Relaxed structures from a DFT study of these cases:
- O on N's site with added H near the interface of Si3N4 on the polar faces of GaN
- O on N's site near the interface of Si3N4 on the polar faces of GaN

They can include metastable forms and reference structures, such as a clean host or a free molecule. Learned potentials proposed many of the starting structures, and made any amorphous part.

A periodic cell (Ga75H22N145OSi50), relaxed in r2SCAN:
293
Lattice="11.4786 0 0 -0.4415 11.4701 0 -0.2932 -0.2245 23.9293" pbc="T T T"
H 7.255 10.325 0.015
N 10.165 1.224 0.444
N 0.036 6.62 0.538
N 9.185 4.392 0.675
N 1.689 0.421 0.839
N 6.996 1.957 0.795
N 3.841 2.704 0.837
N 0.768 3.554 0.83
N 6.131 4.971 0.757
N 3.063 5.764 0.848
N 2.169 8.853 0.821
N 10.541 9.628 0.78
N 4.306 11.085 0.781
N 8.303 7.346 0.918
N 5.259 8.072 0.879
N 7.423 10.405 1.006
Ga 8.741 2.487 1.25
Ga 1.794 7.022 1.345
Ga 10.136 7.831 1.337
Ga 9.238 10.965 1.319
Ga 6.53 0.268 1.45
Ga 0.407 1.669 1.358
Ga 5.694 3.162 1.403
Ga 10.952 4.858 1.403
Ga 7.846 5.546 1.442
Ga 4.755 6.254 1.405
Ga 0.842 10.174 1.386
Ga 3.374 0.893 1.455
Ga 2.587 4.077 1.459
Ga 6.993 8.614 1.533
Ga 3.916 9.333 1.489
N 0.36 1.724 3.336
N 8.801 2.487 3.269
N 10.969 4.804 3.317
N 1.71 7.084 3.327
N 10.105 7.827 3.303
N 9.226 10.922 3.301
N 6.536 0.185 3.402
N 3.473 0.934 3.407
N 5.654 3.244 3.363
N 2.573 3.993 3.401
N 7.871 5.522 3.357
N 4.819 6.308 3.375
N 6.992 8.612 3.436
N 3.907 9.357 3.409
N 0.811 10.11 3.363
Ga 1.682 0.434 3.996
Ga 10.097 1.222 3.998
Ga 7.015 1.984 3.96
Ga 3.901 2.722 4.025
Ga 0.808 3.491 3.993
Ga 9.213 4.253 3.974
Ga 6.1 5.014 4.01
Ga 3.03 5.796 3.975
Ga -0.029 6.569 3.962
Ga 8.324 7.314 3.962
Ga 5.227 8.076 4.05
Ga 2.121 8.854 4.021
Ga 10.531 9.629 3.976
Ga 7.461 10.417 4.005
Ga 4.347 11.147 4.058
N 7.011 1.973 5.93
N 0.818 3.485 5.947
N 9.219 4.261 5.926
N 6.106 5.013 5.949
N 3.027 5.794 5.941
N -0.025 6.528 5.891
N 8.292 7.313 5.887
N 1.686 0.43 5.97
N 10.102 1.2 5.964
N 3.901 2.728 5.974
N 5.224 8.089 5.987
N 2.126 8.871 5.974
N 10.523 9.596 5.962
N 7.469 10.404 5.961
N 4.35 11.148 6.002
Ga 10.083 7.772 6.416
Ga 6.57 0.195 6.605
Ga 3.449 0.952 6.622
Ga 0.388 1.714 6.634
Ga 8.769 2.477 6.583
Ga 5.673 3.228 6.588
Ga 2.58 4.012 6.597
Ga 10.987 4.763 6.587
Ga 7.875 5.53 6.556
Ga 4.787 6.289 6.593
Ga 1.715 7.075 6.574
Ga 7.007 8.616 6.559
Ga 3.893 9.362 6.616
Ga 9.231 10.888 6.639
Ga 0.798 10.131 6.653
O 9.952 7.225 8.176
N 8.755 2.498 8.533
N 5.663 3.216 8.539
N 11.016 4.708 8.54
N 7.822 5.506 8.492
N 4.781 6.292 8.541
N 1.688 7.1 8.521
N 7.035 8.622 8.507
N 6.569 0.177 8.568
N 3.472 0.969 8.577
N 0.409 1.711 8.61
N 2.588 4.021 8.558
N 3.893 9.351 8.557
N 0.829 10.176 8.628
N 9.24 10.944 8.598
Ga 9.201 4.297 9.116
Ga -0.044 6.514 9.115
Ga 8.293 7.282 9.099
Ga 5.248 8.083 9.134
Ga 10.089 1.268 9.211
Ga 6.997 1.972 9.19
Ga 3.907 2.753 9.218
Ga 6.099 4.993 9.16
Ga 3.006 5.81 9.193
Ga 2.124 8.867 9.245
Ga 7.484 10.396 9.211
Ga 4.337 11.137 9.179
Ga 1.751 0.465 9.306
Ga 0.855 3.487 9.254
Ga 10.611 9.921 9.529
H 10.195 8.468 9.653
N 9.203 4.365 11.043
N -0.066 6.665 11.028
N 8.369 7.393 11.008
N 6.147 5.002 11.109
N 3.006 5.829 11.139
N 5.263 8.063 11.069
N 4.297 11.107 11.117
N 10.071 1.288 11.15
N 7.002 1.975 11.158
N 3.913 2.786 11.174
N 0.838 3.551 11.248
N 2.145 8.869 11.201
N 7.471 10.415 11.179
N 1.763 0.475 11.293
Ga 10.963 4.896 11.647
N 10.607 9.914 11.571
Ga 6.499 0.163 11.718
Ga 8.777 2.598 11.701
Ga 7.883 5.647 11.711
Ga 4.803 6.269 11.702
Ga 10.119 7.998 11.696
Ga 7.021 8.603 11.696
Ga 5.685 3.239 11.783
Ga 1.671 7.08 11.808
Ga 3.946 9.293 11.751
Ga 3.532 0.999 11.864
Ga 0.365 1.737 11.868
Ga 2.611 4.077 11.925
Ga 9.13 11.082 11.986
Ga 0.98 10.171 12.113
H 0.211 1.532 13.402
N 6.114 -0.005 13.547
H 3.863 1.165 13.46
N 8.942 2.966 13.557
N 10.803 5.211 13.58
N 8.086 5.787 13.628
N 5.017 6.111 13.598
N 10.005 7.822 13.61
N 6.997 8.286 13.583
N 1.407 7.148 13.733
N 4.077 8.684 13.743
N 2.959 4.282 13.799
N 5.587 3.152 13.86
N 9.025 0.023 13.971
H -0.006 4.544 13.994
N 1.624 9.838 14.001
H 6.557 3.393 14.095
Si 9.157 4.588 14.08
Si 8.416 7.43 14.138
H 4.28 9.622 14.125
Si 5.511 7.615 14.19
Si -0.214 6.851 14.255
H 0.449 2.664 14.448
Si 4.566 4.657 14.353
Si 2.406 8.338 14.489
H 9.325 10.993 14.516
Si 5.565 1.329 14.553
Si 6.955 11.195 14.636
Si 8.819 1.741 14.731
N 0.557 3.404 15.149
N 7.234 1.391 15.284
Si 2.181 3.906 15.264
Si 0.909 10.602 15.278
N 1.519 0.811 15.514
N 9.213 4.34 15.747
N 10.678 10.643 15.687
N 3.374 2.735 15.844
N 8.48 7.867 15.849
N 4.649 0.446 15.903
N 10.094 1.845 15.92
N 5.705 7.649 15.903
N 6.592 10.176 15.93
N -0.378 6.795 16.01
N 4.717 4.83 16.086
Si 10.621 3.466 16.172
N 2.815 8.036 16.175
Si -0.106 0.807 16.287
Si 3.023 1.175 16.283
H 9.054 5.126 16.363
N 1.961 5.255 16.395
Si 7.048 8.589 16.439
Si 9.813 7.587 16.894
Si 4.388 7.922 16.903
N 1.297 10.03 16.915
Si 5.271 10.861 16.92
Si 4.545 3.337 16.978
H 6.419 2.047 17.054
Si 0.508 5.755 17.149
Si 3.455 5.39 17.201
Si -0.359 10.198 17.31
N 4.257 9.57 17.537
N 11.081 4.21 17.613
Si 2.52 9.16 17.61
N 5.698 2.351 17.716
H 6.817 6.04 17.832
N 2.598 1.348 17.93
N 10.308 8.913 17.945
N -0.143 0.317 18.009
N 9.403 6.433 18.083
N 4.076 6.691 18.102
N 6.861 0.114 18.174
N 3.502 3.996 18.195
N 7.095 8.761 18.152
H 2.052 0.606 18.342
N 0.612 6.745 18.588
H 8.746 2.135 18.658
Si 7.933 5.986 18.789
Si 2.677 2.727 18.935
Si 7.378 10.354 18.881
Si 10.068 3.881 19.05
Si 5.92 1.267 19.149
N 9.647 2.201 19.126
N 8.36 4.42 19.33
N 2.118 8.839 19.342
Si 10.365 0.68 19.424
Si 10.573 6.506 19.369
N 8.984 10.665 19.508
Si 10.115 9.289 19.648
Si 6.508 8.117 19.717
Si 4.284 6.268 19.825
Si 1.612 7.259 19.944
N 4.983 -0.074 19.951
N 1.3 3.019 19.962
N 3.815 2.293 20.122
N 10.933 4.972 20.075
N 5.433 4.893 20.167
N 7.504 6.852 20.244
N 2.571 5.85 20.271
N 9.905 7.762 20.319
N 4.902 7.915 20.275
N 6.645 9.746 20.318
N 6.405 2.466 20.365
Si 7.12 4.031 20.431
N 2.149 0.309 20.507
Si 1.129 4.644 20.61
N -0.022 9.879 20.602
Si 1.725 10.054 20.587
Si 3.782 0.732 20.795
Si 4.901 3.359 20.754
Si 4.786 9.728 20.804
N 10.995 0.926 21.137
Si 1.136 1.588 21.051
H -0.38 10.695 21.116
Si 8.699 7.361 21.469
H 0.17 8.223 21.524
N 0.71 7.358 21.564
N 3.144 9.866 21.68
Si 7.266 10.084 21.917
N 8.369 0.275 22.147
N 7.367 4.293 22.169
N 0.778 4.819 22.32
N 8.21 8.735 22.321
N 4.52 3.628 22.412
N 9.55 6.015 22.36
N 5.536 10.138 22.406
H 7.569 0.814 22.5
N 4.085 0.93 22.472
Si 9.809 1.248 22.499
N 1.682 2.29 22.534
N 10.127 3.023 22.516
H 5.5 6.113 22.561
Si -0.159 6.227 22.645
Si 8.973 4.384 22.83
Si 5.789 4.714 22.937
Si 3.433 2.396 23.044
Si 0.387 3.34 23.038
Si 4.057 10.819 22.96
H 1.935 8.639 23.729
H 10.177 9.392 23.688
H 7.959 7.275 23.836
H 4.994 7.902 23.788

A periodic cell (Ga75H22N145OSi50), relaxed in r2SCAN:
293
Lattice="11.4786 0 0 -0.4415 11.4701 0 -0.2932 -0.2245 23.9293" pbc="T T T"
H 7.201 10.304 0.013
N 10.159 1.225 0.436
N 0.031 6.615 0.533
N 9.182 4.392 0.679
N 1.681 0.418 0.835
N 6.989 1.953 0.798
N 3.838 2.698 0.836
N 0.763 3.553 0.831
N 6.129 4.964 0.762
N 3.061 5.756 0.848
N 2.165 8.844 0.819
N 10.531 9.622 0.771
N 4.3 11.085 0.776
N 8.292 7.34 0.914
N 5.26 8.065 0.877
N 7.405 10.396 0.998
Ga 8.734 2.486 1.248
Ga 1.787 7.01 1.339
Ga 10.126 7.82 1.322
Ga 9.22 10.964 1.294
Ga 0.4 1.665 1.354
Ga 5.686 3.156 1.408
Ga 10.948 4.858 1.408
Ga 7.84 5.543 1.45
Ga 4.751 6.248 1.403
Ga 0.835 10.168 1.374
Ga 6.521 0.264 1.454
Ga 3.366 0.888 1.452
Ga 2.584 4.069 1.459
Ga 6.991 8.607 1.542
Ga 3.918 9.329 1.474
N 0.351 1.721 3.334
N 8.789 2.486 3.268
N 10.962 4.808 3.327
N 1.694 7.058 3.321
N 10.093 7.813 3.285
N 9.205 10.929 3.274
N 6.521 0.181 3.407
N 3.459 0.924 3.407
N 5.641 3.236 3.37
N 2.571 3.978 3.399
N 7.863 5.522 3.367
N 4.814 6.302 3.374
N 6.994 8.604 3.448
N 3.913 9.353 3.392
N 0.803 10.098 3.354
Ga 10.499 9.621 3.928
Ga 1.668 0.428 3.987
Ga 10.086 1.22 3.991
Ga 7.004 1.979 3.964
Ga 3.89 2.706 4.037
Ga 0.803 3.491 3.989
Ga 9.206 4.248 3.973
Ga 6.09 5.005 4.013
Ga 3.026 5.781 3.969
Ga -0.048 6.576 3.982
Ga 8.327 7.309 3.98
Ga 5.223 8.069 4.047
Ga 2.13 8.828 3.976
Ga 7.451 10.418 4.006
Ga 4.332 11.142 4.064
N 6.996 1.967 5.935
N 0.813 3.497 5.938
N 9.209 4.257 5.924
N 3.033 5.769 5.931
N -0.057 6.553 5.932
N 8.295 7.307 5.921
N 2.151 8.822 5.908
N 10.471 9.593 5.88
N 1.656 0.413 5.983
N 10.09 1.207 5.954
N 3.882 2.698 5.991
N 6.098 4.999 5.954
N 5.222 8.082 5.984
N 7.453 10.408 5.963
N 4.324 11.147 6.015
Ga 10.056 7.804 6.478
Ga 0.783 10.073 6.488
Ga 6.549 0.191 6.616
Ga 0.37 1.733 6.644
Ga 8.753 2.474 6.582
Ga 5.654 3.213 6.598
Ga 2.576 3.998 6.607
Ga 10.977 4.763 6.578
Ga 7.863 5.517 6.552
Ga 4.785 6.282 6.593
Ga 1.732 7.043 6.572
Ga 6.996 8.62 6.562
Ga 3.884 9.353 6.602
Ga 9.227 10.893 6.629
Ga 3.408 0.93 6.668
H 0.169 8.523 8.024
N 0.588 9.402 8.296
O 10.012 7.585 8.386
N 8.723 2.518 8.532
N 5.645 3.216 8.55
N 10.973 4.783 8.528
N 7.848 5.541 8.486
N 4.804 6.291 8.541
N 1.747 6.974 8.523
N 7.019 8.638 8.507
N 6.538 0.175 8.58
N 3.374 0.937 8.635
N 0.358 1.869 8.585
N 2.598 3.997 8.568
N 3.876 9.348 8.55
N 9.259 10.952 8.585
Ga 9.191 4.307 9.122
Ga -0.029 6.526 9.133
Ga 8.28 7.316 9.108
Ga 5.246 8.089 9.136
Ga 10.083 1.311 9.197
Ga 6.979 1.969 9.197
Ga 3.888 2.722 9.244
Ga 6.116 4.996 9.157
Ga 3.054 5.756 9.208
Ga 2.158 8.759 9.224
Ga 7.501 10.407 9.197
Ga 4.287 11.138 9.204
Ga 0.839 3.569 9.256
Ga 1.599 0.541 9.476
Ga 10.918 10.349 9.502
N 9.208 4.372 11.046
N -0.059 6.687 11.03
N 8.38 7.416 11.006
N 10.081 1.29 11.147
N 6.163 5.02 11.103
N 5.264 8.076 11.071
N 4.287 11.125 11.146
N 7.004 1.981 11.163
N 3.93 2.801 11.204
N 3.022 5.833 11.152
N 2.148 8.882 11.176
N 7.468 10.419 11.16
N 0.838 3.586 11.26
N 10.603 9.827 11.424
N 1.787 0.571 11.543
Ga 6.507 0.166 11.719
Ga 8.779 2.597 11.705
Ga 10.961 4.915 11.658
Ga 7.894 5.66 11.711
Ga 4.816 6.279 11.71
Ga 10.118 7.977 11.709
Ga 7.021 8.618 11.699
Ga 5.707 3.262 11.8
Ga 1.684 7.09 11.81
Ga 3.947 9.306 11.76
Ga 3.569 1.036 11.937
Ga 2.617 4.09 11.944
Ga 9.14 11.056 11.924
Ga 0.337 1.799 11.952
Ga 0.982 10.186 12.099
N 6.127 -0.041 13.541
H 0.021 1.653 13.464
H 4.038 1.25 13.554
N 8.935 2.981 13.556
N 10.804 5.224 13.585
N 8.097 5.804 13.624
N 5.025 6.123 13.603
N 10.014 7.84 13.613
N 7.001 8.297 13.583
N 1.415 7.146 13.732
N 4.077 8.691 13.745
N 2.971 4.288 13.811
N 9.036 0.019 13.948
N 5.616 3.186 13.859
H -0.002 4.558 14
N 1.613 9.827 13.996
H 6.581 3.42 14.113
Si 9.156 4.597 14.084
Si 8.421 7.444 14.142
H 4.281 9.629 14.125
Si 5.516 7.626 14.193
Si -0.207 6.86 14.261
Si 4.584 4.663 14.357
Si 5.531 1.31 14.512
H 0.445 2.688 14.455
Si 2.408 8.338 14.493
H 9.338 10.997 14.495
Si 6.965 11.194 14.63
Si 8.818 1.742 14.718
N 0.563 3.421 15.163
N 7.231 1.387 15.257
Si 2.191 3.913 15.276
Si 0.915 10.608 15.273
N 1.526 0.819 15.5
N 10.685 10.649 15.682
N 3.381 2.737 15.849
N 9.214 4.353 15.75
N 4.65 0.436 15.904
N 10.094 1.853 15.912
N 5.71 7.656 15.905
N 8.487 7.875 15.851
N 6.603 10.181 15.933
N -0.371 6.803 16.013
N 4.727 4.835 16.091
Si 10.62 3.474 16.174
N 2.82 8.043 16.178
Si -0.103 0.816 16.276
Si 3.03 1.174 16.283
H 9.06 5.14 16.366
N 1.97 5.262 16.406
Si 7.054 8.596 16.442
Si 9.819 7.595 16.897
Si 4.394 7.927 16.907
N 1.304 10.041 16.914
Si 5.277 10.864 16.917
H 6.416 2.036 17.04
Si 4.554 3.338 16.977
Si 3.467 5.392 17.207
Si 0.514 5.759 17.153
Si -0.353 10.208 17.306
N 4.265 9.572 17.542
N 11.081 4.217 17.616
Si 2.527 9.168 17.61
N 5.706 2.348 17.711
H 6.82 6.045 17.833
N 2.596 1.352 17.928
N 10.317 8.921 17.944
N -0.142 0.327 18.002
N 9.406 6.441 18.084
N 4.084 6.695 18.106
N 6.868 0.117 18.174
N 3.514 3.998 18.198
N 7.101 8.764 18.155
H 2.051 0.611 18.342
H 8.751 2.141 18.647
N 0.614 6.75 18.59
Si 7.936 5.992 18.79
Si 2.68 2.73 18.933
Si 7.383 10.358 18.882
Si 5.928 1.27 19.146
N 9.647 2.207 19.125
Si 10.069 3.887 19.053
N 8.363 4.427 19.334
N 2.12 8.845 19.342
Si 10.367 0.687 19.419
Si 10.575 6.512 19.371
N 8.989 10.67 19.507
Si 10.12 9.295 19.648
Si 6.512 8.123 19.719
Si 4.288 6.274 19.829
Si 1.615 7.264 19.944
N 4.987 -0.069 19.95
N 1.303 3.024 19.96
N 3.814 2.298 20.124
N 10.936 4.978 20.077
N 5.436 4.898 20.172
N 7.506 6.856 20.246
N 2.575 5.856 20.272
N 9.907 7.768 20.319
N 4.905 7.92 20.278
N 6.649 9.751 20.318
N 6.406 2.471 20.363
Si 7.12 4.037 20.432
N 2.151 0.313 20.505
Si 1.132 4.648 20.61
N -0.018 9.884 20.604
Si 1.727 10.059 20.586
Si 3.784 0.737 20.791
Si 4.902 3.362 20.754
Si 4.79 9.733 20.802
Si 1.138 1.593 21.048
N 10.996 0.933 21.133
H -0.377 10.7 21.117
Si 8.7 7.367 21.469
H 0.172 8.226 21.526
N 0.711 7.361 21.565
N 3.146 9.87 21.678
Si 7.269 10.09 21.917
N 8.369 0.281 22.142
N 7.367 4.293 22.172
N 0.78 4.82 22.32
N 8.212 8.74 22.322
N 4.52 3.629 22.413
N 9.548 6.018 22.359
N 5.538 10.143 22.405
H 7.568 0.82 22.494
N 4.085 0.933 22.469
Si 9.808 1.254 22.493
N 1.681 2.292 22.534
N 10.126 3.028 22.515
H 5.504 6.112 22.569
Si -0.161 6.226 22.641
Si 8.972 4.387 22.832
Si 5.79 4.711 22.941
Si 3.432 2.396 23.043
Si 0.386 3.342 23.038
Si 4.056 10.822 22.956
H 1.928 8.624 23.726
H 10.167 9.383 23.678
H 7.938 7.265 23.832
H 5.005 7.89 23.787

A periodic cell (Ga75H22N145OSi50, charge +2), relaxed in r2SCAN:
293
Lattice="11.4786 0 0 -0.4415 11.4701 0 -0.2932 -0.2245 23.9293" pbc="T T T"
H 7.231 10.309 0.031
N 10.156 1.238 0.45
N 0.03 6.634 0.554
N 9.182 4.409 0.695
N 6.99 1.975 0.81
N 3.836 2.72 0.845
N 0.759 3.571 0.845
N 6.128 4.988 0.769
N 2.163 8.863 0.833
N 10.533 9.64 0.79
N 4.3 11.099 0.787
N 1.681 0.441 0.855
N 3.053 5.782 0.881
N 8.301 7.361 0.939
N 5.261 8.086 0.899
N 7.412 10.411 1.02
Ga 8.736 2.505 1.245
Ga 10.132 7.844 1.346
Ga 9.227 10.982 1.308
Ga 6.522 0.282 1.444
Ga 0.396 1.687 1.358
Ga 5.686 3.18 1.405
Ga 10.948 4.88 1.418
Ga 4.751 6.268 1.408
Ga 1.78 7.037 1.361
Ga 0.837 10.189 1.378
Ga 3.371 0.909 1.452
Ga 2.578 4.088 1.463
Ga 7.842 5.564 1.458
Ga 3.913 9.346 1.487
Ga 6.994 8.622 1.558
N 0.348 1.75 3.345
N 8.79 2.513 3.277
N 10.961 4.839 3.347
N 10.1 7.854 3.327
N 9.215 10.948 3.301
N 6.526 0.206 3.404
N 3.469 0.956 3.41
N 5.647 3.269 3.374
N 2.563 4.008 3.414
N 7.869 5.557 3.39
N 4.81 6.324 3.388
N 1.688 7.098 3.359
N 3.902 9.373 3.412
N 0.809 10.132 3.365
N 6.996 8.621 3.473
Ga 7.006 2.006 3.949
Ga 1.677 0.461 3.975
Ga 10.085 1.248 3.987
Ga 3.894 2.742 4.021
Ga 0.797 3.515 3.993
Ga 9.205 4.272 3.975
Ga 6.093 5.035 4.012
Ga 3.02 5.812 3.969
Ga -0.051 6.603 4
Ga 8.339 7.341 4.001
Ga 5.217 8.091 4.045
Ga 2.117 8.872 4.011
Ga 10.526 9.663 3.955
Ga 7.45 10.443 3.991
Ga 4.338 11.166 4.047
N 7 1.998 5.934
N 9.206 4.283 5.941
N 3.014 5.813 5.948
N 10.524 9.66 5.947
N 1.679 0.466 5.962
N 10.085 1.233 5.965
N 3.892 2.752 5.981
N 0.797 3.521 5.961
N 6.106 5.041 5.967
N -0.069 6.585 5.978
N 8.334 7.356 5.98
N 5.214 8.103 5.989
N 2.123 8.886 5.971
N 7.449 10.432 5.955
N 4.338 11.168 6
Ga 7.871 5.549 6.544
Ga 10.107 7.886 6.484
Ga 6.979 8.655 6.538
Ga 6.55 0.223 6.589
Ga 3.44 0.974 6.608
Ga 0.373 1.74 6.616
Ga 8.751 2.499 6.58
Ga 5.662 3.248 6.582
Ga 2.567 4.031 6.59
Ga 10.966 4.787 6.586
Ga 4.774 6.307 6.585
Ga 1.718 7.098 6.577
Ga 3.887 9.384 6.6
Ga 0.811 10.164 6.606
Ga 9.205 10.925 6.598
N 8.745 2.513 8.549
N 5.657 3.246 8.545
N 7.875 5.594 8.507
N 4.778 6.298 8.546
N 1.704 7.108 8.53
O 10.118 7.921 8.518
N 6.983 8.664 8.496
N 3.887 9.366 8.548
N 6.544 0.205 8.563
N 3.442 0.972 8.571
N 0.378 1.737 8.6
N 2.558 4.03 8.558
N 10.961 4.81 8.558
N 0.812 10.15 8.591
N 9.209 10.907 8.575
Ga 8.273 7.392 9.013
Ga 9.177 4.309 9.14
Ga 6.106 5.021 9.14
Ga -0.008 6.566 9.15
Ga 5.216 8.091 9.127
Ga 10.076 1.249 9.193
Ga 6.977 1.986 9.19
Ga 3.88 2.757 9.206
Ga 0.823 3.518 9.246
Ga 3.006 5.803 9.192
Ga 2.139 8.873 9.228
Ga 7.432 10.422 9.194
Ga 4.314 11.151 9.174
Ga 1.712 0.464 9.28
Ga 10.575 9.803 9.333
N 8.479 7.507 10.928
H 8.78 6.533 11.015
N 10.055 1.25 11.134
N 9.141 4.377 11.083
N 6.051 4.944 11.104
N 2.976 5.804 11.14
N -0.081 6.664 11.051
N 5.258 8.031 11.065
N 4.279 11.091 11.111
N 6.983 1.954 11.165
N 3.85 2.748 11.163
N 0.793 3.547 11.243
N 2.152 8.841 11.182
N 7.441 10.368 11.164
N 1.714 0.445 11.258
N 10.589 9.814 11.327
Ga 6.473 0.139 11.728
Ga 8.767 2.542 11.713
Ga 10.94 4.886 11.68
Ga 4.746 6.259 11.717
Ga 6.984 8.576 11.715
Ga 5.599 3.144 11.791
Ga 1.677 7.065 11.825
Ga 10.205 8.009 11.783
Ga 3.944 9.283 11.757
Ga 3.479 0.957 11.871
Ga 0.346 1.719 11.861
Ga 2.578 4.054 11.938
Ga 7.658 5.294 11.948
Ga 9.114 11.027 11.911
Ga 0.982 10.143 12.041
H 3.732 1.098 13.441
H 0.2 1.51 13.392
N 6.111 -0.013 13.556
N 8.952 2.958 13.558
N 10.813 5.204 13.603
N 5.039 6.081 13.593
N 10.008 7.816 13.636
N 6.998 8.243 13.572
N 8.108 5.762 13.682
N 1.406 7.136 13.737
N 4.075 8.669 13.735
N 2.948 4.28 13.8
N 9.041 -0.012 13.936
N 5.57 3.113 13.862
H 0.011 4.536 14.021
N 1.584 9.82 13.959
H 6.544 3.352 14.086
Si 9.201 4.56 14.131
H 4.286 9.603 14.126
Si 8.415 7.432 14.171
Si 5.502 7.593 14.205
Si -0.198 6.838 14.294
Si 4.552 4.636 14.366
H 0.459 2.644 14.473
Si 2.398 8.338 14.491
H 9.342 10.967 14.496
Si 5.603 1.311 14.6
Si 6.971 11.171 14.631
Si 8.846 1.715 14.729
N 0.556 3.399 15.154
N 7.267 1.37 15.28
Si 2.18 3.901 15.28
Si 0.904 10.595 15.261
N 1.525 0.802 15.504
N 10.677 10.632 15.678
N 3.378 2.732 15.843
N 9.221 4.313 15.784
N 4.662 0.448 15.908
N 10.111 1.827 15.911
N 5.706 7.642 15.905
N 8.479 7.859 15.861
N 6.6 10.163 15.927
N -0.381 6.784 16.026
N 4.715 4.826 16.086
Si 10.637 3.443 16.206
N 2.817 8.036 16.165
Si -0.095 0.79 16.293
Si 3.023 1.173 16.286
H 9.059 5.096 16.406
N 1.96 5.256 16.396
Si 7.046 8.582 16.461
Si 9.812 7.58 16.918
Si 4.385 7.919 16.908
N 1.297 10.015 16.893
Si 5.28 10.856 16.934
Si 4.544 3.334 16.99
H 6.441 2.065 17.083
Si 3.453 5.389 17.21
Si 0.513 5.745 17.173
Si -0.356 10.185 17.306
N 4.256 9.567 17.531
N -0.382 4.202 17.634
Si 2.519 9.162 17.616
N 5.7 2.354 17.725
H 6.82 6.034 17.846
N 2.592 1.35 17.928
N 10.307 8.909 17.949
N -0.137 0.305 18.007
N 9.404 6.422 18.095
N 4.073 6.692 18.104
N 6.856 0.112 18.177
N 3.497 3.995 18.197
N 7.092 8.76 18.163
H 2.058 0.605 18.35
N 0.612 6.746 18.597
H 8.73 2.139 18.707
Si 7.932 5.981 18.809
Si 2.676 2.726 18.944
Si 7.377 10.356 18.893
N 9.657 2.199 19.119
Si 10.072 3.879 19.074
Si 5.911 1.268 19.164
N 8.366 4.417 19.35
N 2.114 8.847 19.342
Si 10.369 0.677 19.428
Si 10.573 6.506 19.386
N 8.985 10.666 19.508
Si 6.507 8.117 19.734
Si 10.114 9.291 19.658
Si 4.285 6.27 19.837
N 4.98 -0.077 19.958
N 1.308 3.024 19.976
Si 1.613 7.265 19.955
N 3.83 2.289 20.113
N 10.939 4.974 20.09
N 5.434 4.894 20.172
N 2.573 5.856 20.278
N 7.504 6.853 20.258
N 9.902 7.765 20.326
N 4.898 7.917 20.28
N 6.646 9.747 20.328
N 6.41 2.465 20.378
Si 7.122 4.029 20.448
N 2.146 0.317 20.511
Si 1.137 4.65 20.626
N -0.023 9.885 20.605
Si 1.722 10.062 20.593
Si 3.78 0.733 20.802
Si 4.903 3.36 20.762
Si 4.784 9.729 20.815
N 10.993 0.932 21.142
Si 1.134 1.593 21.064
H -0.383 10.697 21.125
Si 8.698 7.368 21.483
H 0.17 8.232 21.53
N 0.709 7.367 21.57
N 3.14 9.873 21.686
Si 7.264 10.091 21.928
N 8.366 0.283 22.15
N 7.364 4.3 22.185
N 0.781 4.829 22.335
N 8.21 8.742 22.336
N 4.517 3.636 22.418
N 9.55 6.025 22.374
N 5.533 10.143 22.416
H 7.559 0.83 22.475
N 4.08 0.939 22.478
Si 9.803 1.259 22.5
N 1.675 2.297 22.548
N 10.121 3.034 22.527
H 5.494 6.125 22.569
Si -0.16 6.237 22.654
Si 8.97 4.396 22.843
Si 5.786 4.726 22.944
Si 0.381 3.351 23.049
Si 4.052 10.827 22.963
Si 3.428 2.406 23.05
H 1.928 8.636 23.74
H 10.165 9.395 23.698
H 5.009 7.918 23.808
H 7.955 7.294 23.857
